DFT results

zinc blende Si0.5Ge0.5 [F-43m, #216], Al_{Si}, 1 in 16 | PET-MAD-S 1.6 (machine-learned potential) | substitution energy E_sub: 0.07 eV